With DFT-r2SCAN, we obtain for AsPtY in #187 a product of resistivity and electron mean free path in the ab plane of 24.06 10⁻¹⁶ Ω m² and a c-axis resistivity–mean free path product of 14.80 10⁻¹⁶ Ω m².
Calculations on S5SeSn3 in #146 (under uniaxial strain of -1.5% in the [11-20] direction) with HSE06+D3(BJ) yield a V/N of 22.1 Å3/atom.
With PET-OMat-S (machine-learned potential), we obtain for BeCN2 in #119 a Voigt–Reuss–Hill shear modulus of 36.90 GPa, an E_VRH of 100.3 GPa, a C11 of 203.9 GPa, a C12 of 6.45 GPa, a C13 of 81.59 GPa and a C33 of 445.6 GPa.
With DD-r²SCANH+SOC, we obtain for Cs4RbCuO2Te in P4/mmm a calculated Eg^dir of 3.137 eV.
With r²SCAN+rVV10, we obtain for LuSi2NbO8 in I-4 an orientationally averaged effective hole mass (harmonic average) of 1.583 m₀.
Calculations on antiperovskite Ca3OSn (+1.5% biaxial strain parallel to (111)) with B1WC yield a calculated bandgap of 0.61 eV.
With DFT-PBEsol, we obtain for Mo5Ta3 in #99 a V/N of 16.1 Å3/atom.
Calculations on Bi2La2LuPSbY in #6 with DFT-HSE06 yield an E_f of -1.32 eV per atom.
With SCAN, we obtain for Cd3MgTe4 in #156 (remark: doubtful: it includes the strain energy of another functional's geometry) an E_f of -0.61 eV per atom.
Calculations on LaMoO6Ra2 in #225 (-1.5% biaxial strain parallel to (001)) with DFT-HSE06 yield a calculated bandgap of 0.00 eV.
With DFT-HSE06, we obtain for NSc2Y in #166 a calculated bandgap of 0.00 eV.
Calculations on H2HfSe in #160 (-1.5% biaxial strain parallel to (0001)) with rev-vdW-DF2 yield a V/N of 11.5 Å3/atom.
Calculations on Ca9SeTe2 in #12 with DFT-r2SCAN yield a lowest zone-center optical phonon frequency (negative if imaginary) of 48.75 1/cm.
Calculations on Ba3Nb2O9Sr in #164 (-2.4% biaxial strain parallel to (0001)) with DFT-r2SCAN yield a lowest zone-center optical phonon frequency (negative if imaginary) of -73.74 1/cm, an average ε∞ of 4.216, a long-wavelength index of refraction (isotropic average) of 2.053 and an optical birefringence (extraordinary minus ordinary) of -0.082.
Calculations on Ag2CdSnTe4 in #121 with DFT-PBEsol yield an E_f of -0.15 eV per atom.
With r²SCAN+D3(BJ), we obtain for CuAlTe2 in Pm (at 1.5 GPa) (remark: without LO-TO splitting) an ω_max(Γ) of 359 1/cm.
Calculations on ScAgZn2 in Fm-3m with DFT-PBEsol yield an E_f of -0.31 eV per atom.
With DFT-HSE06, we obtain for Cl6LiRb2Sc in #225 an E_f of -2.19 eV per atom.
Calculations on AgAlMnTe3 in #8 with PBEsol+U (remark: not the ground state) yield a V/N of 30.7 Å3/atom.
With DFT-PBEsol, we obtain for MgNi2Zr in #123 a θD^el of 359.3 K.
Calculations on CdO6TeZn2 in #146 with DFT-r2SCAN yield a CBM effective mass of 0.24 m₀.
Calculations on V5Pt in Cmmm with DFT-r2SCAN yield a lowest zone-center optical phonon frequency (negative if imaginary) of 134.6 1/cm.
Calculations on Ga5P4Sb in #8 (at the lattice parameters of Ga5As4Sb) with DFT-r2SCAN yield a lowest zone-center optical phonon frequency (negative if imaginary) of 67.72 1/cm.
With PET-OMat-S (machine-learned potential), we obtain for O5Sc2Sr2 in #12 a Voigt–Reuss–Hill shear modulus of 51.33 GPa, an E_VRH of 134.3 GPa, a νH of 0.308, a polycrystalline P-wave velocity of 6.466 km s⁻¹, an aggregate shear-wave velocity VS of 3.405 km s⁻¹ and a θD^el of 466.1 K.
Calculations on Au2PtZn in #123 with DFT-HSE06 (remark: without LO-TO splitting) yield an ω_max(Γ) of 169 1/cm.
With DFT-PBEsol, we obtain for CuPt2Si in C2/m a N(E) within ~0.2 eV of EF of 0.271 states/eV per atom.
With DFT-r2SCAN, we obtain for CdMgP3SbSi2 in #1 an orientationally averaged effective hole mass (harmonic average) of 0.292 m₀, a highest Γ-point phonon frequency of the simulation cell of 466.8 1/cm and an energy of mixing ΔE_mix (reference states: MgCdSi2P4 and MgCdSi2Sb4, both in space group I-4) of 34.35 meV atom⁻¹.
With DFT-HSE06, we obtain for A15 Cr3Ge (remark: without LO-TO splitting) an ω_max(Γ) of 341 1/cm.
With HSE06+BSE, we obtain for CN2O2Y2 in #194 (ε = +2.25% along [0001], all other strain components zero) an Eb^exc of the direct-exciton ground state of 0.747 eV and a refractive index n at 589 nm with electron-hole interaction of 2.049.
Calculations on AlCo in #191 with EAM (force field) yield a lowest zone-center optical phonon frequency (negative if imaginary) of -148.0 1/cm.
With PET-MAD-S 1.6 (machine-learned potential), we obtain for BiClHg3I2 in #6 (remark: without LO-TO splitting) an ω_max(Γ) of 178 1/cm.
With DFT-PBEsol, we obtain for Ba2CaSi6 in R-3 a calculated bandgap of 0.00 eV.